With DFT (PBEsol), we obtain for the (11-24) surface plane of SrNi2Ge (space group No. 194) (no spin) a vacuum work function of 3.4 eV.
Calculations on Ba2SiSb4 (space group No. 12) with Boltzmann equation in r²SCAN (remark: without scattering by electrons) yield a ratio of largest to smallest principal lattice thermal conductivity at 300 K from the phonon Boltzmann equation at the r²SCAN level of 2.14, a minimum principal component of κph(300 K) from the BTE at the r²SCAN level of 0.72 W m-1 K-1 and an average lattice thermal conductivity at 300 K from the Boltzmann transport equation with r2SCAN of 1.11 W m-1 K-1.
Calculations on TiRu4BeSi2 (space group No. 141) with DFT (r2SCAN) yield a ΔHf of -0.8 eV atom⁻¹.
With DFT (r2SCAN), we obtain for Sc2Be4C5 (space group No. 12) a bulk elastic modulus of 139 GPa.
Calculations on LiRhTiO4 (space group No. 74) with HSE06 with spin-orbit coupling where it matters, at 300 K yield a hole density-of-states effective mass (HSE06) of 1.87 m₀.
With DFT (r2SCAN), we obtain for alpha-Rh2As an electrical resistivity of a square nanowire 8 nm wide at 300 K (r2SCAN, with any SOC correction) of 17.9 μΩ-cm, a Drude transport lifetime τtr at T = 300 K of 27.1 fs, a phonon contribution to the resistivity at 77 K from Ziman's formula with the r2SCAN functional and any spin-orbit coupling (SOC) correction of 0.68 μΩ-cm, a plasma energy ħω_p (r2SCAN) of 6.31 eV, a relative increase in electron-phonon resistivity with temperature at 300 K in r²SCAN (spin-orbit correction included, if any) of 0.364 % per K and a ρ_max/ρ_min over directions (r2SCAN, SOC-corrected where applicable) of 1.00.
Calculations on GaPO4 (gallium phosphate) (space group No. 82) with r²SCAN+rVV10 yield a density ρ of 3.18 g/cm³, an E_compound − E_competing phases of 20 meV atom⁻¹ and a cohesive energy Ec of 5.32 eV atom⁻¹. In the lab, GaPO4 (trigonal, P3121) shows a density of 3.567 g/cm³.
Calculations on MnSn(BO3)2 (space group R-3) with r²SCAN+U yield a ΔHf of -2.4 eV atom⁻¹.
With DFT (r2SCAN), we obtain for Mn2BeB (space group No. 38) a mean atomic volume of 9 Å^3/atom.
With r²SCAN0, we obtain for RbYHf2O6 (space group No. 10) an ε∞ of 2.87, a lowest optical phonon frequency ω_opt(Γ) of 46 cm^-1 and a max. Gamma-point phonon frequency (incl. LO/TO splitting) of 760 cm^-1.
With hybrid DFT (HSE06), we obtain for CuGe2O5 (space group Pmma) a calculated band gap of 4.2 eV.
Calculations on NaInSe2 (space group No. 166) with hybrid DFT (HSE06) yield a calculated band gap of 1.8 eV.
Calculations on GaGeCN (space group No. 156) (temperature: 300, mass of: N, mass: 11.0) with Boltzmann equation in r²SCAN, with N's mass set to 11 yield a coherence fraction κC/(κP + κC) at 300 K from r2SCAN BTE calculations with one element's mass modified of 0.00 %, a r2SCAN BTE 4ph share of heat-carrying phonon scattering at T = 300 K with mass substitution on one element of 3.0 %, a phonon mean free path at 50% cumulative lattice thermal conductivity at 300 K (BTE, r2SCAN, one element's mass changed) of 338.3 nm, a r2SCAN phonon thermal conductivity in the a direction at 300 K from Boltzmann transport theory with one element's mass artificially altered of 199.35 W m-1 K-1, a b-direction κph at 300 K from the Peierls–Boltzmann equation at the r²SCAN level, with one element assigned a different atomic mass of 199.35 W m-1 K-1 and a phonon thermal conductivity in the c direction at 300 K from the BTE with r2SCAN force constants and one element assigned a different mass of 167.86 W m-1 K-1.
With DFT (r2SCAN), we obtain for HgVO3 (space group P-1) a ΔHf of -1.9 eV atom⁻¹.
Calculations on Ba2Hf2(O2)F10 (space group No. 12) with r²SCAN+rVV10 yield a density ρ of 6.29 g/cm³, an E_compound − E_competing phases of 78 meV atom⁻¹ and a cohesive energy Ec of 5.90 eV atom⁻¹.
Calculations on Ca3CdTe2Br4 (space group No. 160) with r²SCAN with the gap of HSE06, with independent particles yield a k (film, λ = 193 nm) of 1.41 and a Re(ñ) of the film at 193 nm of 1.94.